Calculated properties

An O atom (bonded to 1 In and 2 Ga at 1.86 to 2.13 Å) in amorphous InGaZnO4 of low density (5.53 g/cm³) (defect-free, quenched sample 3) was studied in r2SCAN (remark: such values missed their lab check; a learned potential made the glass), where its nuclear quadrupole coupling constant C_Q of ¹⁷O equals 6.43 MHz and its electric field gradient asymmetry parameter equals 0.20.
a free-standing ZrO$_{2}$ slab (parent phase: polar orthorhombic Pca21, orientation: (111), cation layers: 5) (polar c axis, -1.5% in-plane biaxial strain, 1 OH⁻ on the P+ face and 1 H⁺ on the P− face per 44 Å²) was studied in r2SCAN+rVV10 (remark: not checked against measurements), where its d_1,2 (cation layers numbered from the P+ surface) equals 3.008 Å, its d_2,3 (cation layers numbered from the P+ surface) equals 2.994 Å, its d_3,4 (cation layers numbered from the P+ surface) equals 3.007 Å and its d_4,5 (cation layers numbered from the P+ surface) equals 2.993 Å.